DFT results

- Be5SSe4 (space group R3m): r2SCAN+D3(BJ)-ATM+SOC electron effective mass 0.35 mₑ
- Hg2Zn5STe6 (space group R3m): rev-vdW-DF2 calculated energy gap 0.00 eV
- Nb (space group Fddd), at 3 GPa: MEAM (force field) (remark: doubtful: it relaxed to a cell whose proportions differ from the given one's by over 8%; without LO-TO splitting) highest optical phonon frequency at Γ 106 1/cm
- TiNiCuIn (space group F-43m): PET-OMat-S (machine-learned potential) bulk modulus 132 GPa